DFT results

IrNiCu₂ (#25) by r2SCAN → mean atomic volume 12.1 Å³ per atom
Ge₅Si₂C (#156) by HSE06 → mean atomic volume 19.3 Å³ per atom